InPdPtLa in R3m, (11-20) face, 4.6 Å film; rev-vdW-DF2; calculated bandgap 0.0 eV
CoRuLaB$_2$ in I-4m2, (1 0 0) face, 7.5 Å film; BEEF-vdW; calculated bandgap 0.0 eV
HgCdSe$_2$ in Cm, (0 1 0) face, 10.8 Å film; HISS; calculated bandgap 1.8 eV
trirutile WNbLiO$_6$; DFT-HSE06; calculated bandgap 3.9 eV
Ga$_2$In$_3$P$_3$Sb$_2$ in Cm, (0 1 0) face, 8.4 Å film; DFT-PBEsol; calculated bandgap 1.0 eV
Cu$_2$CaGeSe$_4$ in I-42m; HSE12s; calculated bandgap 2.0 eV
Ti6Ni7 in R-3m; DFT-HSE06; calculated bandgap 0.0 eV
lutetium scandium oxide in Pnma, (1 0 0) face, 5.6 Å film; DFT-HSE06; calculated bandgap 4.2 eV
CoAg in P3m1, (11-20) surface, 5.4 Å film; HSE12; calculated bandgap 0.0 eV
Sr$_2$Ba$_2$O$_3$ in Cmm2; evGW@r2SCAN; calculated bandgap 0.8 eV
Cu3Ge in I4/mmm, (100) surface, 3.7 Å film; DFT-r2SCAN; calculated bandgap 0.0 eV
ZrLa$_2$CaO$_6$ in P2$_1$/c, (0 1 0) face, 6.0 Å film; DFT-HSE06; calculated bandgap 4.3 eV
GeSi5 in P2/c, (010) surface, 10.9 Å film, hydrogen-capped; BLYP; calculated bandgap 1.4 eV
ZnCo$_2$Si, slab cut parallel to the (110) plane, about 11 Å thick (on the ordered crystal's own axes), with Ni for the outermost Co; DFT-HSE06; calculated bandgap 0.0 eV
CaZnPb in P63mc, (11-20) surface, 11.8 Å film; r2SCAN+SOC; calculated bandgap 0.0 eV
Tl$_2$PdBr$_2$Cl$_4$ in I4/mmm, (1 0 0) face, 10.4 Å film; DFT-HSE06; calculated bandgap 1.9 eV
Ti4CrN5 in I4/mmm; DFT-HSE06 (remark: not the ground state); calculated bandgap 0.0 eV
Sc5Co4Ga in P4/mmm; DFT-HSE06; calculated bandgap 0.0 eV
NiTeS$_2$ in R-3m, (11-20) face, 6.8 Å film; DFT-r2SCAN; calculated bandgap 0.0 eV
Sr3GaO in Pm-3m; HSE12; calculated bandgap 0.0 eV
Ga$_2$In$_3$As$_4$Sb in R3m, (11-20) face, 4.2 Å film; HISS; calculated bandgap 2.2 eV
TiSe in P-6m2; r2SCAN-L; calculated bandgap 0.0 eV
Mo$_2$SSe$_2$Te in C2/m; HSEsol; calculated bandgap 1.0 eV
Ni4Cu3Zn in I4/mmm; DFT-r2SCAN; calculated bandgap 0.0 eV
ScTaO4 in Pnc2; DFT-r2SCAN; calculated bandgap 4.1 eV
AlCuRhSc in F-43m; DFT-PBEsol; calculated bandgap 0.0 eV
NbW2Mo8 in C2/m, (001) surface, 11.9 Å film; DFT-HSE06; calculated bandgap 0.0 eV
CdMn$_3$Ge$_2$ in P6/mmm; HISS; calculated bandgap 0.0 eV
WYC$_2$ in Pnma, (1 1 0) face, 4.3 Å film; mTASK; calculated bandgap 0.0 eV
TaYGe in P4/nmm, (1 0 0) face, 6.0 Å film; HSEsol+SOC; calculated bandgap 0.0 eV
LiScPdSn in F-43m, (110) surface, 6.8 Å film; HISS+SOC; calculated bandgap 0.0 eV
Ga4Al2PSb5 in R3; HSE12s; calculated bandgap 0.7 eV